With r2SCAN, we obtain for TlSrPS4 in Pnma an ion-clamped dielectric constant (r²SCAN) of 5.08. With r2SCAN, we obtain for Li$_2$MgTiO$_4$ in I$\bar{4}$m2, No. 119 (remark: without LO-TO splitting) a maximum zone-center phonon frequency (no LO-TO splitting) of 574 cm^-1. Calculations on In(NO$_3$)$_2$F in C2/m, No. 12 with r2SCAN+rVV10 yield a mass per unit volume of 3.03 g/cm³ and an atomization energy per atom of 3.85 eV/atom. Calculations on BaSi2 in I41/amd with r2SCAN+rVV10 yield a magnetic moment per atom of 0.00 μB per atom. Calculations on La$_2$NI$_2$Cl in Ibam, No. 72 with r2SCAN yield a formation energy per atom of -2.12 eV/atom. Calculations on LaSi2 in P6/mmm with isotropic Eliashberg theory in PBEsol yield an isotropic Eliashberg T$_c$ of 10.2 K. Experiment gives LaSi2 (tetragonal, I41/amd) a superconducting temperature of 2.3 K. With rev-vdW-DF2, we obtain for tetragonal LaBiOS$_2$ a magnetic moment per atom of 0.00 μB per atom. With r2SCAN+rVV10 with independent particles and HSE06's gap, we obtain for Sr$_2$SiP$_4$ in I$\bar{4}$2d, No. 122 a high-frequency dielectric constant ε$_∞$ in the independent-particle approximation of 8.77, a polarization anisotropy of the absorption onset of 0.28 eV, a theoretical maximum solar cell efficiency for a film 500 nm thick of 27.2 % and an absorption coefficient at 589 nm of 6.68 per μm. With r2SCAN+U, we obtain for WO$_3$ in C2, No. 5 a calculated bandgap energy of 2.05 eV. Measurements on WO3 (P21/c) find a band gap of 2.6 eV (bulk). With r2SCAN, we obtain for LiZnP in P63mc a mass per unit volume of 3.81 g/cm³. With r2SCAN with independent particles and HSE06's gap, at 589 nm, we obtain for Rb2CdZnP2 in Pmm2 (gap: HSE06, wavelength: 589, thickness: 500) an index of refraction at 589 nm of 2.99 and an optical anisotropy Δn (589 nm) of 1.075. With r2SCAN+rVV10, we obtain for Cs$_2$Mg(TeO$_3$)$_2$ in R$\bar{3}$m, No. 166 an atomic volume of 18.6 Å³ per atom. With r2SCAN+rVV10, we obtain for NaTe$_3$ in Cmcm, No. 63 an atomic volume of 32.6 Å³ per atom. With r2SCAN+rVV10, we obtain for KCaF$_3$ in Pm$\bar{3}$m, No. 221 a magnetic moment per atom of 0.00 μB per atom. Calculations on K$_3$BaSbTe in P$\bar{6}$m2, No. 187 with r2SCAN yield a mass per unit volume of 3.62 g/cm³, an energy above the lowest-energy combination of other phases of 41 meV per atom and an atomization energy per atom of 2.65 eV/atom. Calculations on CdZnOF$_2$ in R3m, No. 160 with HSE06 yield a calculated bandgap energy of 1.27 eV. With r2SCAN, we obtain for Ba$_2$FeTaO$_6$ in R$\bar{3}$m, No. 166 a m$_e$* of 10.66 mₑ. With r2SCAN+rVV10, we obtain for Na2CdSe2 in Cmc21 a mass per unit volume of 4.26 g/cm³ and an atomization energy per atom of 2.87 eV/atom. With r2SCAN+D4, we obtain for GaSe2 in P21 a magnetic moment per atom of 0.00 μB per atom. With r2SCAN, we obtain for Be$_2$Br$_3$F in P$\bar{3}$1m, No. 162 a formation energy per atom of -1.73 eV/atom. With r2SCAN, we obtain for Al$_4$ZrN$_5$ in R3m, No. 160 a formation energy per atom of -1.60 eV/atom. Calculations on Ca$_2$SbN$_3$ in C2/m, No. 12 with r2SCAN yield a formation energy per atom of -0.66 eV/atom. With r2SCAN with independent particles and r2SCAN's gap, we obtain for wurtzite GaP a high-frequency dielectric constant ε$_∞$ in the independent-particle approximation of 9.40 and a polarization anisotropy of the absorption onset of 0.15 eV. As measured, GaP (F-43m) has an electronic permittivity of 9.075 (single crystal). Calculations on K$_2$O$_2$ in P$\bar{6}$2m, No. 189 with r2SCAN yield a calculated bandgap energy of 2.75 eV. Calculations on ScHf$_4$Ti$_2$C in P$\bar{3}$m1, No. 164 with r2SCAN yield an atomic volume of 19.1 Å³ per atom. Calculations on Rb$_4$MgMoN$_4$ in I222, No. 23 with r2SCAN with independent particles and HSE06's gap yield a high-frequency dielectric constant ε$_∞$ in the independent-particle approximation of 4.32, an Abbe number of 12.8, a polarization anisotropy of the absorption onset of 0.62 eV, a theoretical maximum solar cell efficiency for a film 500 nm thick of 3.5 % and an absorption coefficient at 589 nm of 0.00 per μm. With HSE06, we obtain for Hf5O7F6 in Pmma an atomic volume of 13.7 Å³ per atom. Calculations on AlTaO4 in P2/c with r2SCAN yield a calculated min. direct gap of 4.46 eV. Calculations on RbZnVO$_4$ in P2$_1$/c, No. 14 with the static χ⁽²⁾, static, by perturbation theory yield a static second-harmonic d coefficient for like polarizations in the most favorable direction of 0.00 pm/V and a static powder SHG coefficient of 0.00 pm/V. Calculations on CuAlTeSe in Pmm2 (temperature: 300, carriers: holes, doping: 19) with r2SCAN yield an electronic dielectric constant supplied to AMSET of 7.8, an ε$_{static}$ as supplied to AMSET of 9.8, an effective phonon energy for polar optical scattering of 36 meV and a longitudinal modulus C$_L$ as entered in AMSET of 102 GPa. Calculations on AlSiS$_4$ in C2/m, No. 12 with time-dependent LDA yield an energy of the dominant peak in the electron energy-loss spectrum from time-dependent DFT of 19.2 eV. Calculations on CdInBr$_3$ in Pnma, No. 62 with r2SCAN+rVV10 yield a magnetic moment per atom of 0.00 μB per atom.